First-principles data

crystal & case & method & remark & result \\
\hline
adsorbate-free β-Si3N4(0001) & Ta atom (bonded to 4 N and H, and to N of the surface) of intact adsorbed Ta(NtBu)(NEt2)3, coverage 0.67 per nm² & r²SCAN ΔSCF on r²SCAN+rVV10 geometries & not checked against measurements; the surface is metastable, as it has a lower form; less sure for a transition metal in a compound & core-level Ta 4f7/2 binding-energy shift (relative to Ta bonded to 4 N in gaseous Ta(NtBu)(NEt2)3) 1.80 eV; initial-state part of the Ta 4f7/2 shift (relative to Ta bonded to 4 N in gaseous Ta(NtBu)(NEt2)3) 2.83 eV; final-state (screening) part of the Ta 4f7/2 shift (relative to Ta bonded to 4 N in gaseous Ta(NtBu)(NEt2)3) -1.03 eV \\
clean, distorted cubic TaN(100) surface & surface Ta atom (bonded to 5 N, and to Si of the adsorbate; 0.5 Å below the adsorbate-free surface's top heavy atom) beside intact adsorbed SiF4, coverage 0.65 per nm² & PBEsol ΔSCF on r²SCAN+rVV10 geometries & its lab check passed, but had no case like this; the thin slab distorts; the surface is metastable, as it has a lower form; partly dissociated, with a bond stretched by over 18%; the slab is probably too thin, so it may be 0.4 eV off & Ta 4f7/2 chemical shift referenced to the substrate's own Ta 4f7/2 line -0.33 eV \\
Si(111) with a full monolayer of H, one bound to each top Si atom & Ta atom (bonded to 5 F and H) of intact adsorbed TaF5, coverage 0.87 per nm² & r²SCAN ΔSCF on r²SCAN+rVV10 geometries & not checked against measurements; less sure, as electrons probably drifted into a level that the hole pulls down; less sure for a transition metal in a compound & ΔBE(Ta 4f7/2) vs. gas-phase TaF5 (reference Ta bonded to 5 F) -2.62 eV; core-hole screening part of the Ta 4f7/2 CLS relative to Ta coordinated to 5 F in an isolated TaF5 molecule -1.91 eV \\
monoclinic ZrO2(-111) hydroxylated to 4.5 bridged OH groups/nm² & Ta atom (in Cl4Ta; bonded to 4 Cl, and to 2 O of the surface) of the adsorbed product of the step O-H* + TaCl5 → O-TaCl4* + HCl, coverage 0.75 per nm² & r²SCAN ΔSCF on r²SCAN+rVV10 geometries & not checked against measurements; the product may have lower forms; less sure for a transition metal in a compound & ΔBE(Ta 4f7/2) vs. gas-phase TaCl5 (reference Ta bonded to 5 Cl) -2.84 eV; Ta 4f7/2 BE shift, initial-state part (reference: Ta bonded to 5 Cl in gas-phase TaCl5) -1.73 eV; core-hole screening part of the Ta 4f7/2 CLS relative to Ta coordinated to 5 Cl in an isolated TaCl5 molecule -1.11 eV \\
hydroxylated hexagonal La2O3(0001), with 10.0 OH per nm² & Ta atom (in C8H20N2OTa; bonded to 2 N and O, and to 2 O of the surface) of the adsorbed product of the step O-Ta(NtBu)(NEt2)2* + H2O → O-Ta(NtBu)(NEt2)(OH)* + HNEt2 (earlier: Ta(NtBu)(NEt2)3 binds at O-H and loses NEt2 as HNEt2), coverage 0.83 per nm² & r²SCAN ΔSCF on r²SCAN+rVV10 geometries & not checked against measurements; one of several forms of this termination; the surface is metastable, as it has a lower form; the product may have lower forms; a little less sure, as it converged slowly; less sure for a transition metal in a compound & core-level Ta 4f7/2 binding-energy shift (relative to Ta bonded to 4 N in gaseous Ta(NtBu)(NEt2)3) -0.75 eV; final-state (screening) part of the Ta 4f7/2 shift (relative to Ta bonded to 4 N in gaseous Ta(NtBu)(NEt2)3) -0.64 eV \\
Ge(100)-(2×1), with one H on each dimer atom & Ta atom (in C8H24N4Ta; bonded to 4 N, and to Ge of the surface) of the adsorbed product of the step Ge-H* + Ta(NMe2)5 → Ge-Ta(NMe2)4* + HNMe2, coverage 0.78 per nm² & PBEsol ΔSCF on r²SCAN+rVV10 geometries & not checked against measurements; the product may have lower forms; less sure, as electrons probably drifted into a level that the hole pulls down; less sure for a transition metal in a compound & Ta 4f7/2 core-level shift vs. Ta bonded to 5 N in gas-phase pentakis(dimethylamido)tantalum 0.40 eV \\
amorphous Ta2O5 with 4.7 OH per nm² & surface Ta atom (bonded to 5 O, and to N of the adsorbate; 3.7 Å below the adsorbate-free surface's top heavy atom) beside the adsorbed product of the step O-Ti(NMe2)3* + H2O → O-Ti(NMe2)2(OH)* + HNMe2 (earlier: Ti(NMe2)4 binds at O-H and loses NMe2 as HNMe2), coverage 0.79 per nm² & PBEsol ΔSCF on r²SCAN+rVV10 geometries & its lab check passed, but had no case like this; one small patch, and a learned potential made the glass; the surface is metastable, as it has a lower form; the product may have lower forms; less sure for a transition metal in a compound & Ta 4f7/2 chemical shift referenced to the substrate's own Ta 4f7/2 line -0.34 eV \\